{"compound": "CdZrN2", "space_group": "R-3m", "method": "PBE", "remark": "doubtful", "directionally averaged hole effective mass (harmonic mean) [mₑ]": 0.626}